Simulation summary

We ran scalar-relativistic r²SCAN on the isolated neutral W–Pb diatomic system (lowest state found, referenced to the free atoms) (remark: not checked against measurements; lacks spin-orbit coupling, which matters here) and found that its interaction energy (1.2 Å apart) is 147.4 eV, its interaction energy (1.3 Å apart) is 97.51 eV, its interaction energy (1.4 Å apart) is 64.86 eV, its interaction energy (1.5 Å apart) is 42.84 eV, its interaction energy (1.6 Å apart) is 27.98 eV and its interaction energy (1.8 Å apart) is 11.08 eV. We ran DD-RSH-CAM on a rhodium dopant on a silicon site (Rh_Si) in orthorhombic Si2ON2 (space group Cmc2_1, #36) (remark: less sure for a partly filled d or f shell; the host's gap may be too wide) and found that its transition level above valence band (-2/-3) is 6.57 eV, its transition level below conduction band (-2/-3) is 1.54 eV, its transition level above valence band (-3/-4) is 7.14 eV and its transition level below conduction band (-3/-4) is 0.97 eV. When the perovskite phase of SrTiO3 (film orientation: (110), biaxial strain: 0%, SG: R3c, axes: pseudocubic, a ≤ b) is calculated with PBEsol on r²SCAN+rVV10 geometries (remark: not checked against measurements; its symmetry isn't settled), the mean Born effective charge of O along a is -3.24 e, the mean Born effective charge of O along b is -3.23 e and the mean Born effective charge of O along c is -3.24 e. We ran HSE06-D3//r²SCAN+rVV10 on SiMe4 adsorbed on bare anatase TiO2(101) (intact molecule, surface coverage 0.86 nm^-2) (remark: not checked against measurements) and found that its adsorption energy (negative if bound) is -0.78 eV. When the reaction C5H7O2* + H* → Hacac at a full inhibitor layer of acetylacetone (enol) (bound by Hacac + OH* → C5H7O2* + H2O; 3.1 per nm²) on non-crystalline Ta2O5 with 4.7 surface OH groups per square nanometer (cell footprint 1.27 nm²) is calculated with r²SCAN+rVV10 (remark: one patch of a glass that a learned potential made; other bonds change too; the slab has a lower form), the H-O distance at the transition state (a bond that the reaction forms) is 1.22 Å, the O-H distance at the transition state (a bond that the reaction breaks) is 1.19 Å, the O-Ta distance at the transition state (a bond that the reaction breaks, shorter of two) is 2.09 Å, the O-Ta distance at the transition state (a bond that the reaction breaks, longer of two) is 4.01 Å, the lower bound on the transition state's imaginary frequency is 458 cm-1 and the zero-point correction to the activation barrier is -0.11 eV. We ran scalar-relativistic r²SCAN on an isolated pair of neutral Zn and Y atoms (lowest electronic state found, positive if the Y end is positive) and found that its dipole moment (2 Å apart) is 1.89 D, its dipole moment (2.2 Å apart) is 1.78 D, its dipole moment (2.4 Å apart) is 1.79 D, its dipole moment (2.6 Å apart) is 1.83 D and its dipole moment (2.8 Å apart) is 0.21 D. We ran LAK on r²SCAN geometries on a Zn atom (bonded to 5 O at 1.93 to 2.13 Å) in amorphous ternary oxide containing indium and zinc in a mole ratio of 1 to 1 (quenched, defect-free, sample ID 3) (remark: such values missed their lab check; a learned potential made the glass) and found that its quadrupole coupling C_Q of ⁶⁷Zn is 9.2 MHz. We ran r²SCAN on r²SCAN+rVV10 geometries on a surface Ga atom (bonded to 3 O, and to O of the adsorbate; 0.1 Å below the adsorbate-free surface's top heavy atom) beside the adsorbed product of the step MoO2Cl2 → MoO2Cl* + Cl* on pristine β-Ga2O3(010) (surface concentration Γ = 0.73 nm⁻²) (remark: the surface is metastable, as it has a lower form; the product may have lower forms) and found that its Bader charge of Ga (ground state) is 1.88 e and its Bader charge of Ga (with the core hole, counting its charge) is 2.29 e. When atomic H adsorbed on hydroxylated hexagonal La2O3(0001), with 10.0 OH per nm² (at an adsorbate coverage of 0.83 per square nanometre) is calculated with r²SCAN+rVV10 (remark: not checked against measurements; a self-trapped state could be lower; distant slab atoms move, so it may depend on the cell's size; one of several forms of this termination; the surface is metastable, as it has a lower form), the adsorption energy (negative if bound) is -1.09 eV and the adsorption energy (against half a free H2 molecule) is 1.24 eV. When the reaction [C2H5S]* + Ru(tmm)(CO)3 → [C2H5S]Ru(tmm)(CO)2* + CO (Ru(tmm)(CO)3 = tricarbonyl(trimethylenemethane)ruthenium) at a full inhibitor layer of ethanethiol (bound by EtSH → C2H5S* + ½ H2; 5.0 per nm²) on clean TiN(100) surface (cell footprint 1.78 nm²) is calculated with r²SCAN+rVV10 (remark: not checked against measurements; an unconfirmed saddle; its electronic state is in doubt; other bonds change too), the activation barrier (from the adsorbed state) is 2.12 eV. We ran HSE06 ΔSCF on r²SCAN geometries on an In atom (neighbours O at 2.02, 2.12, 2.18, 2.27, 2.28 and 2.30 Å; nearest metal In at 3.00 Å) in amorphous InGaZnO4 quenched at 270 K/ps (quenched, defect-free, sample ID 3) (remark: not checked against measurements; a learned potential made the glass) and found that its core-level In 3d binding-energy shift (relative to its element's mean in the defect-free film) is -0.29 eV. When the isolated neutral Ag–Au diatomic system (lowest-lying electronic state obtained) is calculated with scalar-relativistic r²SCAN, the highest occupied orbital energy (0.9 Å apart) is -6.65 eV, the highest occupied orbital energy (1 Å apart) is -5.68 eV, the highest occupied orbital energy (1.1 Å apart) is -4.98 eV, the highest occupied orbital energy (1.2 Å apart) is -4.85 eV, the highest occupied orbital energy (1.3 Å apart) is -4.61 eV and the highest occupied orbital energy (1.4 Å apart) is -4.54 eV. When the gas-phase dissociative ionization e⁻ + Sb(SiMe3)2 → Sb(SiMe3)⁺ (rearranged) + SiMe3 + 2 e⁻ is calculated with r²SCAN-D4//ωB97X-D3(BJ) (remark: not checked against measurements), the thermochemical threshold energy at 0 K is 9.98 eV. We ran r²SCAN on HSE06 geometries on an iron dopant on a zirconium site (Fe_Zr) in m-ZrO2 (charge +2, spin 3, about C1 symmetry, nucleus: Zr with 7 O at 2.04 to 2.28 Å, 3.13 Å from the atom with the most spin) (remark: not checked against measurements) and found that its quadrupole coupling eQVzz/h of ⁹¹Zr is -22.0 MHz. When an ordered monolayer of the phosphonic acid C8H19O3P (R-PO(OH)2 → RPO3H* + ½ H2, R = octyl) on Cu(111) (clean surface) (grafting density 4.55 molecules/nm², 1 per simulation cell) is calculated with r²SCAN+rVV10 on rev-vdW-DF2 geometries (remark: this kind of calculation missed its lab check; such changes were mostly too negative), the change in work function on coating is -1.20 eV. We ran r²SCAN on an In atom (bonded to 5 O; 2.83 Å from the defect) at an O vacancy (charge +2; the missing O was bonded to 4 In; nearest metals In at 2.3 Å, In at 2.4 Å, In at 2.4 Å, In at 2.8 Å and In at 3.4 Å) in a-InGaZnO (In:Ga:Zn = 10:1:1) (remark: such values missed their lab check, which had only other elements; a learned potential made the glass) and found that its quadrupole coupling C_Q of ¹¹⁵In is -419 MHz and its field-gradient asymmetry η is 0.50. When one impact of a neutral 35 eV Ar atom on (100)-oriented Si slab with a 2×1 reconstruction and every dimer atom singly terminated by F (incident along the normal, on a line that passes 1.31 Å from Si 2.5 Å below the top and 0.63 Å from Si 3.9 Å below the top, slab at 0 K, depths below the host's highest atom, negative above it) is calculated with r²SCAN molecular dynamics (remark: one trajectory, not a mean), the kinetic energy of the slab (at 1 fs) is 0.00 eV, the kinetic energy of the slab (at 6 fs) is 0.00 eV, the kinetic energy of the slab (at 11 fs) is 0.01 eV, the kinetic energy of the slab (at 16.1 fs) is 0.08 eV, the kinetic energy of the slab (at 21.2 fs) is 0.34 eV and the kinetic energy of the slab (at 26.3 fs) is 0.62 eV. When wurtzite Ga0.75Sc0.25N with Gd on 12.5% of the cation sites (stress-free, one quasi-random Ga30Sc12Gd6N48 cell) is calculated with r²SCAN (remark: not checked against measurements), the static permittivity perpendicular to c (at fixed strain) is 11.37 and the static permittivity along c (at fixed strain) is 15.10. When a C atom (in C2H5; bonded to 2 H and C, and to Ir of the surface; one of 2 alike) of the adsorbed product of the step ZnEt* → Zn* + Et* (earlier: ZnEt2 dissociates at its bond to Et) on bare Ir(111) (coverage 0.98 per nm²) is calculated with RPBE ΔSCF on r²SCAN+rVV10 geometries (remark: its lab check passed, but had no case like this; the product may have lower forms), the core-level C 1s binding energy (from the Fermi level, calibrated to one measured line) is 283.05 eV. We ran optB88-vdW//rev-vdW-DF2 on the reaction Ru(cod)* → Ru* + cod* on Ru(0001) (cod: 1,5-cyclooctadiene) (remark: the same calculation in rev-vdW-DF2 missed its lab check; DFT didn't follow the whole path) and found that its activation barrier from the adsorbed reactant is 1.39 eV. We ran r²SCAN+rVV10 on a Pca2_1 Hf0.5Zr0.5O2 (111) slab in vacuum (5 cation layers) (polar axis c, Hf and Zr in alternate planes, at -3% biaxial strain, with 1 × (OH⁻ added on the positive face and H⁺ added on the negative face) per 43 Å² cell) (remark: not checked against measurements; sensitive to the arrangement of H) and found that its vacuum level at the polarization's positive face minus that at its negative face is 0.06 eV. When [Co(H2PO4)(H2O)5]²⁺(aq) (octahedral, singlet, ligand bound by 1 phosphoryl O, protonated at phosphoryl O ×2; ligand, in any protonation state: phosphate) is calculated with ωB97M-V/SMD//B3LYP-D4 with no outer waters, the Wiberg bond order from Co to the ligand's phosphoryl O is 0.43, the lowest Wiberg bond order from Co to water is 0.32 and the highest Wiberg bond order from Co to water is 0.38. We ran RPBE on Mo on Al's site in Al3Sc (space group Pm-3m) (remark: not checked against measurements) and found that its formation energy relative to that of Mo's most stable site (extreme Al-rich limit, where a native defect costs no energy) is 1.40 eV, its formation energy relative to that of Mo's most stable site (extreme Sc-rich limit, where a native defect costs no energy) is 0.00 eV and its formation energy relative to that of Mo's most stable site (chemical potentials midway between their two extremes) is 0.00 eV. We ran r²SCAN+rVV10 on a Pca2_1 HfO2 (101) slab in vacuum (8 cation layers) (polar along c, each face carrying 4 H2O per 36 Å² surface cell) (remark: not checked against measurements; it may have no barrier to the lower form; only metastable) and found that its spacing between cation layers 1 and 2 (counted from the polarization's positive face) is 1.675 Å, its spacing between cation layers 2 and 3 (counted from the polarization's positive face) is 1.861 Å, its spacing between cation layers 3 and 4 (counted from the polarization's positive face) is 1.840 Å, its spacing between cation layers 4 and 5 (counted from the polarization's positive face) is 1.834 Å, its spacing between cation layers 5 and 6 (counted from the polarization's positive face) is 1.842 Å and its spacing between cation layers 6 and 7 (counted from the polarization's positive face) is 1.826 Å. When the etch step (*O)2SiF2 + COF2(g) → (*O)SiF3 + *OCOF (COF2 breaking the Si-O back bond; once the site has reacted with 1 HF) on noncrystalline SiO2 surface with 4.1 OH per 100 Å² (cleavage of the 1.61 Å bond of the Si initially coordinated by F at 1.57 and 1.58 Å and O at 1.59 and 1.61 Å, cell area 1.45 nm²) is calculated with HSE06-D3(BJ)//r²SCAN+rVV10 with a ωB97M-V cluster correction (remark: r2SCAN+rVV10 missed its lab check on barriers; one patch of a glass that a learned potential made; one site of one small amorphous model; the surface is metastable, as it has a lower form), the activation barrier (from the adsorbed state) is 2.04 eV, the transition-state energy (relative to the separated reactants) is 1.52 eV and the reverse barrier is 2.05 eV. When the stacking fault with (0001) as the fault plane in hexagonal TaSi2 (space group P6_222, #180) (fault vector 1/6[2-1-10]) is calculated with PBEsol on r²SCAN geometries (remark: the same calculation in r2SCAN missed its lab check), the fault energy is 347 mJ/m². When thermal ALD of NiAl on Al/Ni-terminated NiAl(110) from Ni(EtCp)2, then Al(CH3CH(CH2)CH3)3 (doses: 10 Pa for 2 s then 100 Pa for 10 s, with 5 s purges) is calculated with a mean-field microkinetic model on rev-vdW-DF2 (worse than guessing on published processes) (remark: this model missed its lab check; growth from the precursor alone may be false; the model has no sink for the precursor's carbon, so any that stays limits growth; no growth of NiAl, with solid C favoured; that may be false, as this functional puts deposition too far uphill), the net Al growth per cycle (100 °C) is 0.00 atoms/nm² and the net Ni growth per cycle (100 °C) is 0.00 atoms/nm². We ran r²SCAN+rVV10 on Pca2₁ Hf0.5Zr0.5O2 with 3.12% Ca on cation sites, compensated by vacancies on 1.56% of O sites (ε = -1% (biaxial), (001) film, Zr16Hf15CaO63 SQS supercell, uniform P reversal, oxygen moving across the cation planes via a Pbcm structure) and found that its volume per cation site (at the transition state) is 32.74 Å³ and its calculated band gap (at the transition state) is 3.6 eV. We ran r²SCAN on an O atom (bonded to 1 In, 2 Ga and 1 Zn; to 1 In and 2 Ga without the defect; 2.27 Å from the defect) at an O vacancy (charge +2; the missing O was bonded to 1 In, 1 Ga and 1 Zn; nearest metals Zn at 2.4 Å, In at 2.5 Å, Ga at 2.8 Å, Zn at 3.1 Å and Zn at 3.3 Å) in a-InGaZnO (In:Ga:Zn = 1:3:2) (remark: not checked against measurements; a learned potential made the glass; without the cell's charged background, about 0.2 eV higher per unit of positive charge; with the core hole its sign may differ) and found that its initial-state O 1s binding-energy shift (relative to its element's mean in the defect-free film) is 0.89 eV and its initial-state O 1s binding-energy shift (relative to the same atom without the defect) is 0.62 eV. When the gas-phase dissociation WO2(OH) → WO(OH) + O is calculated with B2GP-PLYP-D3(BJ)//ωB97X-D3(BJ) (remark: not checked against measurements), the bond dissociation energy at 0 K is 7.39 eV. We ran RPBE on r²SCAN geometries on a chromium dopant on a copper site (Cr_Cu) in tetragonal CuAl2 (space group I4/mcm, #140) (remark: not checked against measurements) and found that its solution energy (against bulk Cr and bulk Cu) is 0.91 eV. We ran r²SCAN on an In atom (bonded to 6 O; 3.61 Å from the defect) at interstitial H (charge -1; as a hydroxyl; nearest metals Zn at 2.4 Å, Zn at 2.6 Å, Ga at 2.7 Å, In at 2.8 Å and In at 2.8 Å) in a-InGaZnO (In:Ga:Zn = 4:2:3) (remark: not checked against measurements; a learned potential made the glass; metals trap two of the electrons, and in HSE06 such forms are almost never as stable as charge +1; without the cell's charged background, about 0.2 eV higher per unit of positive charge; with the core hole its sign may differ) and found that its initial-state In 1s binding-energy shift (relative to its element's mean in the defect-free film) is -0.28 eV and its initial-state In 1s binding-energy shift (relative to the same atom without the defect) is -0.05 eV.